Simulation summary

hybrid DFT (HSE06) predicts that the zirconium–yttrium complex (ZrHf–YHf) in ferroelectric orthorhombic hafnium dioxide has a binding energy of the complex for Fermi level in the middle of the gap (isolated defects minus complex) of 0.01 eV, a binding energy of the complex for Fermi level at the conduction band minimum (isolated defects minus complex) of -0.40 eV and a binding energy of the complex for neutral pair from neutral constituents (isolated defects minus complex) of 0.00 eV.